Calculated properties

HISS+SOC run on CdHgAsBr (Pmma, no. 51) finished: computed minimum direct band gap = 2.224 eV
HSE06 run on La2Pt2SbP (P3m1, no. 156), (11-20) surface, thickness t = 4.4 Å finished: computed minimum direct band gap = 0.697 eV
LDA run on LaVO4 (I4_1/a, no. 88), (001) surface, thickness t = 11.9 Å finished: computed minimum direct band gap = 2.979 eV
HSE12s run on KBiSSe (R3m, no. 160), (11-20) surface, thickness t = 4.2 Å finished: computed minimum direct band gap = 2.949 eV
HSE06 run on Cd4HgSe5 (R3m, no. 160) finished: computed minimum direct band gap = 0.963 eV
PBEsol run on Bi2SbGaTe6 (Pm), sheet, 2 layers (remark: doubtful: the gap is so narrow that the bands may be crossed or inverted) finished: computed minimum direct band gap = 0.296 eV
HSE06 run on MgPb3S2Se2 (R-3m), (10-10) surface, 4.7 Å film finished: computed minimum direct band gap = 2.271 eV
HSE06 run on Ba2ZnNAs (P2_1/m, no. 11), (010) surface, thickness t = 4.1 Å finished: computed minimum direct band gap = 1.341 eV
HSE06 run on Y2S3 (Pnma, no. 62), (010) surface, thickness t = 7.7 Å finished: computed minimum direct band gap = 2.983 eV; vs measured: bulk Y2S3 (monoclinic, P21/m): band gap = 2.58 eV
HSE06 run on barite-type SrSO4 finished: computed minimum direct band gap = 8.113 eV
HSE06 run on PbCdSnS3 (P3m1, no. 156), (11-20) surface, thickness t = 8.1 Å finished: computed minimum direct band gap = 2.359 eV
optB88-vdW run on Ag2GeS2Te (Imm2), (100) surface, 4.1 Å film finished: computed minimum direct band gap = 1.496 eV
sX-LDA run on CsBeF3 (P2_12_12_1, no. 19), (100) surface, thickness t = 4.8 Å finished: computed minimum direct band gap = 8.826 eV
r²SCAN run on Ba2HgAsSb (P2_1/m, no. 11), (010) surface, thickness t = 9.4 Å finished: computed minimum direct band gap = 1.151 eV
HSE06+D3 run on Sb6S4Te5 (C2/m, no. 12), free-standing 2D crystal, N = 2 layers finished: computed minimum direct band gap = 0.926 eV
N12-SX run on Mg4ZnSe5 (R3m, no. 160), (11-20) surface, thickness t = 6.2 Å finished: computed minimum direct band gap = 3.537 eV
HSE06 run on CdZn2Se2Te (P3m1, no. 156), (11-20) surface, thickness t = 6.3 Å finished: computed minimum direct band gap = 2.563 eV
HSE06 run on MgHg3Te4 (R3m, no. 160), (11-20) surface, thickness t = 9.2 Å finished: computed minimum direct band gap = 1.652 eV
HSE06@PBE run on AgBi2S3Cl (P21/m), (010) surface, 6.0 Å film finished: computed minimum direct band gap = 1.917 eV
r²SCAN run on Ge3SiC (Cm, no. 8), (010) surface, thickness t = 5.5 Å finished: computed minimum direct band gap = 0.434 eV
HSE12s+SOC run on RbSbO2 (C2/c, no. 15), (001) surface, thickness t = 9.3 Å finished: computed minimum direct band gap = 3.397 eV
HSE06 run on BaCaSn, slab model of the (001) surface, ca. 10 Å thick finished: computed minimum direct band gap = 0.626 eV
HSEsol run on Ga2AlSb3 (Cmc21) finished: computed minimum direct band gap = 0.941 eV
HSE06 run on Zn5Se2Te3 (Imm2, no. 44) finished: computed minimum direct band gap = 1.815 eV